{"compound": "zinc fluoroborate", "space_group": "C2/c", "method": "r2SCAN+rVV10", "elastic tensor component C11 [GPa]": 43.6, "elastic tensor component C12 [GPa]": 18.5, "elastic tensor component C13 [GPa]": 11.9, "elastic tensor component C22 [GPa]": 12.6, "elastic tensor component C23 [GPa]": 6.3, "elastic tensor component C33 [GPa]": 21.9}
{"compound": "ScTa2S6", "space_group": "C2/m", "method": "r2SCAN+rVV10", "elastic tensor component C46 [GPa]": 22.6}
{"compound": "MgAg4Ga3", "space_group": "C2/m", "method": "r²SCAN", "elastic tensor component C44 [GPa]": 14.3, "elastic tensor component C55 [GPa]": 23.3, "elastic tensor component C66 [GPa]": 18.6, "elastic tensor component C15 [GPa]": 9.8, "elastic tensor component C25 [GPa]": -11.1, "elastic tensor component C35 [GPa]": 2.3}
{"compound": "Ba2Rh3IrGe4", "space_group": "P-4m2", "method": "r²SCAN", "elastic tensor component C11 [GPa]": 167, "elastic tensor component C12 [GPa]": 68.6, "elastic tensor component C13 [GPa]": 48.5, "elastic tensor component C33 [GPa]": 69.1, "elastic tensor component C44 [GPa]": 46.1, "elastic tensor component C66 [GPa]": 75.3}